La2BaS4 (space group Pnma), absolute temperature 600 K
functional: r2SCAN+rVV10
Λ_median of heat-carrying phonons: 11 nm
median phonon group velocity (heat-carrying modes): 2.2 km/s
median relaxation time of heat-carrying phonons: 5.1 ps

TaCuAg2Te4 (space group P-42m), absolute temperature 600 K
functional: r2SCAN+rVV10
Λ_median of heat-carrying phonons: 53 nm
median phonon group velocity (heat-carrying modes): 1.3 km/s
median relaxation time of heat-carrying phonons: 39 ps

Cd2SrSb2 (space group P-3m1), absolute temperature 300 K
functional: r2SCAN+rVV10
Λ_median of heat-carrying phonons: 52 nm
median phonon group velocity (heat-carrying modes): 1.7 km/s
median relaxation time of heat-carrying phonons: 28 ps

Ru7B3 (space group P63mc), absolute temperature 300 K
functional: r2SCAN
Λ_median of heat-carrying phonons: 18 nm
median phonon group velocity (heat-carrying modes): 3.0 km/s
median relaxation time of heat-carrying phonons: 6.0 ps

BeMgSi2P4 (space group I-4), absolute temperature 600 K
functional: r2SCAN
Λ_median of heat-carrying phonons: 81 nm
median phonon group velocity (heat-carrying modes): 4.0 km/s
median relaxation time of heat-carrying phonons: 18 ps

LaTaO4 (lanthanum tantalate) (space group C2/c), absolute temperature 600 K
functional: r2SCAN
Λ_median of heat-carrying phonons: 4.4 nm
median phonon group velocity (heat-carrying modes): 2.5 km/s
median relaxation time of heat-carrying phonons: 1.9 ps

CuBiS (space group P1), absolute temperature 300 K
functional: r2SCAN
Λ_median of heat-carrying phonons: 4.2 nm
median phonon group velocity (heat-carrying modes): 1.4 km/s
median relaxation time of heat-carrying phonons: 3.2 ps

Ca2Mg(PO4)2·2H2O (space group P-1), at 300 K
functional: r2SCAN
Λ_median of heat-carrying phonons: 15 nm
median phonon group velocity (heat-carrying modes): 3.7 km/s
median relaxation time of heat-carrying phonons: 4.0 ps

Na2SnF6 (sodium hexafluorostannate) (space group P42/mnm), absolute temperature 300 K
functional: r2SCAN
Λ_median of heat-carrying phonons: 11 nm
median phonon group velocity (heat-carrying modes): 2.0 km/s
median relaxation time of heat-carrying phonons: 6.2 ps

delafossite AgYbO2, absolute temperature 300 K
functional: r2SCAN
Λ_median of heat-carrying phonons: 68 nm
median phonon group velocity (heat-carrying modes): 2.5 km/s
median relaxation time of heat-carrying phonons: 22 ps

SnCuY3S7 (space group P63), absolute temperature 300 K
functional: r2SCAN
Λ_median of heat-carrying phonons: 24 nm
median phonon group velocity (heat-carrying modes): 2.2 km/s
median relaxation time of heat-carrying phonons: 8.8 ps

Na2ZnSiO4 (sodium zinc orthosilicate) (space group Pc), absolute temperature 600 K
functional: r2SCAN
Λ_median of heat-carrying phonons: 24 nm
median phonon group velocity (heat-carrying modes): 3.4 km/s
median relaxation time of heat-carrying phonons: 5.8 ps